The metal atom (of those within 4 Å) whose 1s level changes most at an O vacancy (charge +2) in amorphous In-Ga-Zn oxide (In:Ga:Zn = 1:1:4) was studied in DFT-r2SCAN (remark: such values missed their lab check, which had only other elements; a learned potential made the glass; some sites include a lasting rearrangement of the glass), where its mean magnitude of the ¹¹⁵In quadrupolar coupling constant C_Q over 4 sites where that atom is In equals 259 MHz, its smallest ¹¹⁵In NMR quadrupolar coupling magnitude C_Q among 4 sites where the atom in question is indium equals 187 MHz, its ¹¹⁵In C_Q magnitude (max. of 4 In sites) equals 330 MHz and its standard deviation (1σ) of the magnitude of the ¹¹⁵In quadrupolar coupling constant C_Q over 4 In sites equals 72 MHz.
A metal with a share of the trapped electrons at interstitial H (charge -1; with two electrons trapped on metals) in a-InGaZnO4 at a low density of 5.53 g/cm³ was studied in LAK on r2SCAN geometries (remark: such values missed their lab check, which had only other elements; a learned potential made the glass; some sites may ionize in a larger cell; some sites aren't minima in HSE06; most sites include a lasting rearrangement of the glass; most sites are probably less stable than at charge +1), where its mean magnitude of the ¹¹⁵In quadrupolar coupling constant C_Q over 38 sites where that atom is In equals 274 MHz, its smallest ¹¹⁵In NMR quadrupolar coupling magnitude C_Q among 38 sites where the atom in question is indium equals 112 MHz, its ¹¹⁵In C_Q magnitude (max. of 38 In sites) equals 575 MHz, its standard deviation (1σ) of the magnitude of the ¹¹⁵In quadrupolar coupling constant C_Q over 38 In sites equals 98 MHz, its mean abs(C_Q) of ¹¹⁵In bonded to 3 O (10 sites) equals 313 MHz and its mean abs(C_Q) of ¹¹⁵In bonded to 4 O (22 sites) equals 258 MHz.
The metal atom (of those within 4 Å) whose 1s level changes most at interstitial H (charge +1) in amorphous In-Ga-O with In:Ga = 3:1 was studied in DFT-r2SCAN (remark: such values missed their lab check, which had only other elements; a learned potential made the glass; some sites include a lasting rearrangement of the glass), where its mean magnitude of the ¹¹⁵In quadrupolar coupling constant C_Q over 12 sites where that atom is In equals 174 MHz, its smallest ¹¹⁵In NMR quadrupolar coupling magnitude C_Q among 12 sites where the atom in question is indium equals 55 MHz, its ¹¹⁵In C_Q magnitude (max. of 12 In sites) equals 329 MHz, its standard deviation (1σ) of the magnitude of the ¹¹⁵In quadrupolar coupling constant C_Q over 12 In sites equals 79 MHz, its mean abs(C_Q) of ¹¹⁵In bonded to 5 O (4 sites) equals 109 MHz and its mean abs(C_Q) of ¹¹⁵In bonded to 6 O (7 sites) equals 220 MHz.
A metal with a share of the trapped electrons at interstitial H (charge -1; with two electrons trapped on metals) in amorphous mixed oxide of indium, gallium and zinc in the atomic proportions 10:1:1 was studied in DFT-r2SCAN (remark: such values missed their lab check, which had only other elements; a learned potential made the glass; most sites may ionize in a larger cell; some sites aren't minima in HSE06; most sites include a lasting rearrangement of the glass; most sites are probably less stable than at charge +1), where its mean magnitude of the ¹¹⁵In quadrupolar coupling constant C_Q over 23 sites where that atom is In equals 224 MHz, its smallest ¹¹⁵In NMR quadrupolar coupling magnitude C_Q among 23 sites where the atom in question is indium equals 106 MHz, its ¹¹⁵In C_Q magnitude (max. of 23 In sites) equals 381 MHz, its standard deviation (1σ) of the magnitude of the ¹¹⁵In quadrupolar coupling constant C_Q over 23 In sites equals 81 MHz, its mean abs(C_Q) of ¹¹⁵In bonded to 3 O (7 sites) equals 255 MHz and its mean abs(C_Q) of ¹¹⁵In bonded to 4 O (14 sites) equals 216 MHz.
Within LAK on r2SCAN geometries, the nearest metal to an H on metal at an O vacancy holding one H (charge +1) in a-In2O3 (remark: such values missed their lab check, which had only other elements; a learned potential made the glass; some sites include a lasting rearrangement of the glass) is found to have a mean magnitude of the ¹¹⁵In quadrupolar coupling constant C_Q over 12 sites where that atom is In of 187 MHz, a smallest ¹¹⁵In NMR quadrupolar coupling magnitude C_Q among 12 sites where the atom in question is indium of 58 MHz, a ¹¹⁵In C_Q magnitude (max. of 12 In sites) of 315 MHz, a standard deviation (1σ) of the magnitude of the ¹¹⁵In quadrupolar coupling constant C_Q over 12 In sites of 76 MHz, a size of the quadrupole coupling C_Q of ¹¹⁵In (mean over the 5 sites where it's bonded to 4 O and 1 H) of 181 MHz and a size of the quadrupole coupling C_Q of ¹¹⁵In (mean over the 7 sites where it's bonded to 5 O and 1 H) of 192 MHz.
The nearest metal to an H on metal at an O vacancy holding one H (charge +1) in amorphous In-Ga-Zn oxide (In:Ga:Zn = 3:1:2) was studied in HSE06 on r2SCAN geometries (remark: such values missed their lab check, which had only other elements; a learned potential made the glass; some sites aren't minima in HSE06; some sites include a lasting rearrangement of the glass), where its mean magnitude of the ¹¹⁵In quadrupolar coupling constant C_Q over 9 sites where that atom is In equals 217 MHz, its smallest ¹¹⁵In NMR quadrupolar coupling magnitude C_Q among 9 sites where the atom in question is indium equals 106 MHz, its ¹¹⁵In C_Q magnitude (max. of 9 In sites) equals 304 MHz, its standard deviation (1σ) of the magnitude of the ¹¹⁵In quadrupolar coupling constant C_Q over 9 In sites equals 65 MHz, its size of the quadrupole coupling C_Q of ¹¹⁵In (mean over the 6 sites where it's bonded to 4 O and 1 H) equals 205 MHz and its size of the quadrupole coupling C_Q of ¹¹⁵In (mean over the 3 sites where it's bonded to 5 O and 1 H) equals 239 MHz.
A metal with a share of the trapped electrons at an O vacancy (charge 0) in amorphous mixed oxide of indium, gallium and zinc in the atomic proportions 4:1:1 was studied in HSE06 on r2SCAN geometries (remark: such values missed their lab check, which had only other elements; a learned potential made the glass; some sites may ionize in a larger cell; some sites aren't minima in HSE06; some sites include a lasting rearrangement of the glass), where its mean magnitude of the ¹¹⁵In quadrupolar coupling constant C_Q over 16 sites where that atom is In equals 248 MHz, its smallest ¹¹⁵In NMR quadrupolar coupling magnitude C_Q among 16 sites where the atom in question is indium equals 116 MHz, its ¹¹⁵In C_Q magnitude (max. of 16 In sites) equals 349 MHz, its standard deviation (1σ) of the magnitude of the ¹¹⁵In quadrupolar coupling constant C_Q over 16 In sites equals 68 MHz, its mean abs(C_Q) of ¹¹⁵In bonded to 4 O (11 sites) equals 268 MHz and its mean abs(C_Q) of ¹¹⁵In bonded to 5 O (3 sites) equals 203 MHz.
Within HSE06 on r2SCAN geometries, a metal with a share of the trapped electrons at interstitial H (charge -1; with two electrons trapped on metals) in amorphous mixed oxide of indium, gallium and zinc in the atomic proportions 1:1:2 (remark: such values missed their lab check, which had only other elements; a learned potential made the glass; some sites may ionize in a larger cell; some sites aren't minima in HSE06; most sites include a lasting rearrangement of the glass; most sites are probably less stable than at charge +1) is found to have a mean abs(C_Q) of ¹¹⁵In bonded to 5 O (3 sites) of 194 MHz.